First-principles data

4H-SiC(0001) with an overlayer of Al₂O₃, O atom (bonded to 3 Al at 1.79 to 1.80 Å; 2.0 Å from the defect's centre; 3.0 Å into the amorphous Al2O3 from the interface at the Si face (0001) of 4H-SiC) at interstitial H (charge -1; 2.9 Å into the amorphous Al2O3 from the interface at the Si face (0001) of 4H-SiC) in a stack
functional: HSE06
remark: one small model of the interface; includes a wider rearrangement of the stack
intrinsic-atomic-orbital (IAO) charge of O (ground state): -0.94 e